SrMgZn2Si2 [P-3m1], (11-20) surface, 8.4 Å film
functional: WC
density of states within about 0.2 eV of the Fermi energy: 0.118 states/eV per atom

Fe3Al2 [Fdd2], (010) surface, 12.3 Å film
functional: PBEsol
remark: doubtful: the cells may differ in a second way, such as a distortion that only some of them made, so their differences needn't come from the stated change
density of states within about 0.2 eV of the Fermi energy: 0.755 states/eV per atom
spin polarization ratio near the Fermi energy: -23.75 %
largest local spin magnetic moment μ_spin: 2.284 Bohr magnetons

Ta10W [C2/m], (001) surface, 12.3 Å film
functional: BEEF-vdW
density of states within about 0.2 eV of the Fermi energy: 1.272 states/eV per atom

TaNbMo2 [P4/mmm], (110) surface, 4.5 Å film
functional: r2SCAN+SOC
density of states within about 0.2 eV of the Fermi energy: 1.281 states/eV per atom

TiIrCuAl [F-43m], (110) surface, 8.5 Å film
functional: r2SCAN
density of states within about 0.2 eV of the Fermi energy: 0.675 states/eV per atom

BaSrCu2Si2 [P-3m1], (11-20) surface, 4.1 Å film
functional: HSE06
density of states within about 0.2 eV of the Fermi energy: 0.538 states/eV per atom

RhPt2 [I41/amd], (001) surface, 17.4 Å film
functional: r2SCAN+rVV10
density of states within about 0.2 eV of the Fermi energy: 1.732 states/eV per atom

inverse Heusler Mn2CoGa [F-43m]
functional: HISS
remark: doubtful: the run may have ended in a false, metastable or unconverged electronic or spin state
density of states within about 0.2 eV of the Fermi energy: 0.248 states/eV per atom
spin polarization ratio near the Fermi energy: 1.75 %
largest local spin magnetic moment μ_spin: 3.789 Bohr magnetons

SrYSb [I4/mmm], (100) surface, 9.5 Å film
functional: optPBE-vdW
density of states within about 0.2 eV of the Fermi energy: 1.088 states/eV per atom

RuPt [R-3m]
functional: TM
density of states within about 0.2 eV of the Fermi energy: 0.959 states/eV per atom
⟨v_F⟩: 5.297 10⁵ m/s

ZrNb2Mo2, (001)-oriented film, about 9 Å thick (on the ordered crystal's own axes), with Cr for the outermost Mo
functional: r2SCAN
density of states within about 0.2 eV of the Fermi energy: 0.901 states/eV per atom
spin polarization ratio near the Fermi energy: -11.50 %
largest local spin magnetic moment μ_spin: 3.367 Bohr magnetons

NbRu2RhAl2 [P4mm], (110) surface, 6.5 Å film
functional: GAM
density of states within about 0.2 eV of the Fermi energy: 0.738 states/eV per atom

BaPdZn2 [R3m], (11-20) surface, 4.4 Å film
functional: rev-vdW-DF2
density of states within about 0.2 eV of the Fermi energy: 0.622 states/eV per atom

Ti3In, (001)-oriented film, about 10 Å thick ({10-10} on the underlying hexagonal axes), with Al for the outermost In
functional: PBEsol
density of states within about 0.2 eV of the Fermi energy: 1.169 states/eV per atom

NiFe2Se4 [C2/m], (001) surface, 10.4 Å film
functional: PBEsol
density of states within about 0.2 eV of the Fermi energy: 0.920 states/eV per atom
spin polarization ratio near the Fermi energy: -20.26 %
largest local spin magnetic moment μ_spin: 2.093 Bohr magnetons

Ti4NiZn [P4/mmm], (110) surface, 4.2 Å film
functional: HSE06
density of states within about 0.2 eV of the Fermi energy: 0.730 states/eV per atom